Computed values

CoPt<sub>7</sub> (Fm-3m) | PBEsol | shear modulus (Hill average): 89.50 GPa | Young's modulus (Hill average): 242.4 GPa | elastic constant C11: 367.8 GPa | elastic constant C12: 231.4 GPa | elastic constant C44: 107.4 GPa | largest spin moment on one atom: 2.108 μB